r²SCAN predicts that the (010) face of BiIn2GaS6 [P21/m, No. 11] (3.8 Å film) has an ionization energy of 6.62 eV.
PBEsol predicts that the (110) face of Y5PdIn4 [P4/mmm, No. 123] (9.9 Å film) has a work function of 3.47 eV.
r²SCAN predicts that the (100) face of YAu [Cmcm, No. 63] (11.1 Å film) has a density of states within about 0.2 eV of the Fermi level of 0.722 states/eV per atom.
rev-vdW-DF2 predicts that tin incorporated on the tantalum sublattice (SnTa) (16-fold site) in Ta3Nb3Co7 [R3m, No. 160] (1 in 12) (remark: doubtful: it includes the strain energy of another functional's geometry) has a substitution energy of 1.01 eV.
EAM (force field) gives PtAg2Cu5 [Cm, No. 8] a volume of 13.7 Å³/atom.
PBEsol gives Pt3Ni2Au [P4/mmm] a volume of 13.9 Å³/atom.
PBEsol gives the (100) face of BaZrN2 [P4/nmm, No. 129] (4.1 Å film) an electron affinity of 1.38 eV.
vdW-DF-C09 gives Bi2PoSe2 [R3m, No. 160] a lowest optical phonon at the zone centre (negative if imaginary) of 40.63 cm⁻¹.